DFT results

amorphous HfO2 with 6.7 OH/nm², reaction MoCp2H2 → MoH(C5H5)2* + H* (MoCp2H2 = bis(cyclopentadienyl)dihydridomolybdenum), A = 1.19 nm², P = 10 Pa
functional: transition-state theory on ωB97M-V//r2SCAN+rVV10
remark: r2SCAN+rVV10 missed its lab check on sticking probabilities; from a constrained structure, not a true saddle; one patch of a glass that a learned potential made; the product can fall back, so it assumes a further step that takes 1 s; with estimated vibrations
log10 of the site-normalised net rate (s⁻¹) at 150 °C, parallel reactions not considered: -19.6
log10 of the site-normalised net rate (s⁻¹) at 250 °C, parallel reactions not considered: -16.1
log10 of the site-normalised net rate (s⁻¹) at 350 °C, parallel reactions not considered: -15.4
log10 of the site-normalised net rate (s⁻¹) at 450 °C, parallel reactions not considered: -15.2